Simulation summary

1. a free-standing (10-10) film of 6 cation layers cut from wurtzite (P63mc) AlN, 2×1 cell, with 1 H2O taken up on each face per 31 Å² cell: PBEsol on r²SCAN+rVV10 geometries (remark: the same calculation in r2SCAN+rVV10 missed its lab check) surface formation energy (mean of both faces, relative to the crystal and free H2O at 0 K) 0.5 J/m^2, average adsorption energy E$_{ads}$ per H$_2$O molecule, referenced to the clean slab (negative if favourable) -3.664 eV